Simulation summary

Crystal & Space group & System & Method & Density of states within about 0.4 eV of the Fermi level [states/eV per atom] \\
\hline
orthorhombic PdNi$_2$B & Cmcm & - & r2SCAN meta-GGA & 0.686 \\
hexagonal MgV$_6$P$_4$ & P$\bar{6}$m2 & Sb-on-P substitution (6-fold site), sublattice concentration 1/12 & rev-vdW-DF2 & 0.829 \\